We ran r2SCAN on tetragonal yttrium nickel phosphide (Y2Ni3P4) in P-4m2, #115 and found that its plasma frequency is 3.42 eV, its root-mean-square Fermi velocity is 4.57 ×10⁵ m/s, its ρλ is 20.5 ×10⁻¹⁶ Ω m², its smallest intraband plasma frequency is 2.63 eV, its largest principal plasma frequency is 3.76 eV and its product of bulk resistivity and mean free path (ρ0λ) along the optimal axis is 17.7 ×10⁻¹⁶ Ω m².

When LaYPd2 in P21/m is calculated with r2SCAN, the reflectance at a wavelength of 450 nm is 42 %, the reflectance at a wavelength of 550 nm is 50 %, the reflectance at a wavelength of 633 nm is 51 % and the reflectance at a wavelength of 650 nm is 51 %.

We ran r2SCAN on hexagonal intermetallic Hf3Ni2Au3 in P-62m, #189 and found that its real permittivity ε′ at 633 nm is -0.25 and its ε2 at 633 nm is 13.

When tetragonal intermetallic TaNb2Rh3 in P4/mmm, #123 is calculated with r2SCAN, the mean Bader effective charge QB of Ta is 1.10 e, the mean Bader effective charge QB of Nb is 1.03 e and the mean Bader effective charge QB of Rh is -1.05 e.

We ran r2SCAN on La5Y11O24 in P1 and found that its number of electrons in occupied 5d states per La atom is 1.2, its occupied La 5d band center relative to the valence band maximum is -1.91 eV, its number of electrons in occupied 4f states per La atom is 0.2, its occupied La 4f band center relative to the valence band maximum is -1.00 eV, its number of electrons in occupied 4d states per Y atom is 1.2 and its occupied Y 4d band center relative to the valence band maximum is -1.89 eV.

We ran r2SCAN+rVV10 on monoclinic calcium lead tin chloride (Ca2PbSnCl8) in P2/m, #10 and found that its number of electrons in occupied 3p states per Cl atom is 5.6 and its occupied Cl 3p band center relative to the valence band maximum is -2.49 eV.

We ran r2SCAN on cubic intermetallic Mg23Ga6 in Fm-3m, #225 and found that its mean Bader atomic volume of magnesium is 13.8 Å3 and its mean Bader atomic volume of gallium is 53.5 Å3.

We ran r2SCAN on rhombohedral intermetallic Mg4Pd2PtAg in R-3m, #166 and found that its dNN(Mg–Pt) is 2.69 Å, its dNN(Mg–Pd) is 2.72 Å and its dNN(Mg–Ag) is 2.78 Å.

When orthorhombic ordered Sr1.5Ca0.5Ga in Immm, #71 is calculated with r2SCAN, the site-projected magnetic moment of Ga is -0.09 μ_B.

We ran r2SCAN on YRh6Ge3Si in P-6m2 and found that its mean Bader effective charge QB of Y is 1.80 e, its mean Bader effective charge QB of Rh is -0.54 e, its mean Bader effective charge QB of Ge is 0.18 e and its mean Bader effective charge QB of Si is 0.91 e.

When KNdS2 in R-3m is calculated with r2SCAN+rVV10 shifted to the HSE06 gap, the long-wavelength refractive index is 2.17, the electronic dielectric constant is 4.70, the index of refraction at 589 nm is 2.28, the Δn(λ → ∞) is 0.116, the refractive-index anisotropy at 589 nm is 0.147 and the Abbe number is 14.

We ran r2SCAN+rVV10 on CdIn4As4Se in R3m and found that its CBM effective mass is 0.03 m0.

When Fe3NiPt6 in P21/m is calculated with r2SCAN, the magnetization M is 1.33 Bohr magnetons per atom.

We ran r2SCAN on Pa2N2Po in I4/mmm and found that its imaginary dielectric function ε2 (interband only) at 0.5 eV is 13, its imaginary dielectric function ε2 (interband only) at 0.75 eV is 8.4, its imaginary dielectric function ε2 (interband only) at 1 eV is 7.7, its imaginary dielectric function ε2 (interband only) at 1.25 eV is 5.0, its imaginary dielectric function ε2 (interband only) at 1.5 eV is 3.4 and its imaginary dielectric function ε2 (interband only) at 2 eV is 4.3.

When La2Mg3Pd2Al in Cm is calculated with r2SCAN, the shear elastic modulus is 29.3 GPa, the Young's modulus E is 75.7 GPa, the lateral contraction ratio ν is 0.29, the mass density is 5.35 g/cm³, the bulk modulus B is 61.2 GPa and the A^U is 0.81.

When RaSrSiS4 in P21/m is calculated with HSE06, the computed smallest direct band-gap energy Eg,dir is 4.26 eV, the bandgap calculated with spin–orbit coupling (SOC) is 4.22 eV and the computed minimum direct band gap with spin-orbit coupling is 4.27 eV.

We ran r2SCAN on Zr4TiRh5 in P4/mmm and found that its number of electrons in occupied 4d states per Zr atom is 2.9, its DOS-weighted average of E − EF over occupied Zr 4d states is -2.87 eV, its number of electrons in occupied 3d states per Ti atom is 2.7, its DOS-weighted average of E − EF over occupied Ti 3d states is -2.80 eV, its number of electrons in occupied 4d states per Rh atom is 8.3 and its DOS-weighted average of E − EF over occupied Rh 4d states is -3.28 eV.

We ran r2SCAN on orthorhombic intermetallic SrCaAuZn in Amm2, #38 and found that its compression modulus is 36 GPa.

When orthorhombic strontium lanthanum telluride (SrLa4Te6) in Cmcm, #63 is calculated with r2SCAN+rVV10, the Sr 4d projected DOS at the Fermi level (states/eV per Sr atom) is 0.052, the La 5d projected DOS at the Fermi level (states/eV per La atom) is 0.71, the La 4f projected DOS at the Fermi level (states/eV per La atom) is 0.12, the Te 5s projected DOS at the Fermi level (states/eV per Te atom) is 0.002 and the Te 5p projected DOS at the Fermi level (states/eV per Te atom) is 0.058.

When hexagonal intermetallic LaCu2Sn in P63/mmc, #194 is calculated with r2SCAN, the number of electrons in occupied 5d states per La atom is 2.4, the DOS-weighted average of E − EF over occupied La 5d states is -2.03 eV, the number of electrons in occupied 4f states per La atom is 0.2, the DOS-weighted average of E − EF over occupied La 4f states is -1.69 eV, the number of electrons in occupied 3d states per Cu atom is 9.7 and the DOS-weighted average of E − EF over occupied Cu 3d states is -2.94 eV.

When tetragonal lithium strontium palladium arsenide (LiSr2Pd4As3) in P-4m2, #115 is calculated with r2SCAN, the dNN(Pd–As) is 2.47 Å, the dNN(Li–Pd) is 2.53 Å and the dNN(Sr–As) is 3.30 Å.

When RbBaUI6 in P-31c is calculated with r2SCAN+U, the mean Bader effective charge QB of Rb is 0.86 e, the mean Bader effective charge QB of Ba is 1.53 e, the mean Bader effective charge QB of U is 1.90 e and the mean Bader effective charge QB of I is -0.71 e.

When tetragonal AgCuIn2Pd2Zr2 in P-4m2, #115 is calculated with r2SCAN, the real permittivity ε′ at 633 nm is 0.20 and the ε2 at 633 nm is 13.

We ran r2SCAN on hexagonal intermetallic Hf3Ni2CuZn3 in P-62m, #189 and found that its unscreened intraband plasma energy is 3.85 eV, its lowest of the three principal unscreened plasma energies is 2.79 eV, its energy of the lowest plasmon mode is 14.96 eV, its solar absorptance αs (opaque) is 43 %, its luminous transmittance of a 10 nm thick film is 17 % and its energy width ΔE of the hyperbolic window is 0.00 eV.